{"formula": "Zr2B", "sg": "R3m", "xc": "MS-B86bl", "remark": "doubtful: it includes the strain energy of another functional's geometry", "ΔH_f [eV/atom]": -0.48}
{"formula": "AlB2-type MgB2", "sg": "P6/mmm", "xc": "DFT-PBEsol", "near-Fermi-level density of states (DOS, window half-width ≈ 0.2 eV) [states/eV per atom]": 0.232, "mean magnitude of the group velocity on the Fermi surface [10⁵ m/s]": 8.435}
{"formula": "Mn-Co-Ga compound Mn2CoGa", "sg": "F-43m", "case": "(111) plane strained biaxially by +2.4%", "xc": "hybrid DFT (HSE06)", "near-Fermi-level density of states (DOS, window half-width ≈ 0.2 eV) [states/eV per atom]": 0.523, "spin polarization near the Fermi level [%]": -56.06, "largest single-site spin moment (m_max) [μB]": 4.324}
{"formula": "TiTaWMo", "sg": "Cmm2", "xc": "DFT (r2SCAN)", "near-Fermi-level density of states (DOS, window half-width ≈ 0.2 eV) [states/eV per atom]": 1.078, "mean magnitude of the group velocity on the Fermi surface [10⁵ m/s]": 3.786, "isotropically averaged Drude plasma energy [eV]": 6.209, "direction-averaged ρλ [10⁻¹⁶ Ω m²]": 7.001}
{"formula": "Hf2N", "sg": "R-3m", "xc": "r²SCAN+SOC", "ΔH_f [eV/atom]": -1.26}
{"formula": "GaAl3P3Sb", "sg": "Amm2", "xc": "hybrid DFT (HSE06)", "ΔH_f [eV/atom]": -0.50}
{"formula": "La2SeSHF", "sg": "P3m1", "case": "superlattice with a 1 + 1 repeat", "xc": "SevenNet-l3i5 (machine-learned potential)", "atomic volume [A^3/atom]": 19.8}
{"formula": "AlB4N3P2", "sg": "Cm", "xc": "vdW-DF-cx", "remark": "doubtful: it includes the strain energy of another functional's geometry", "ΔH_f [eV/atom]": -0.55}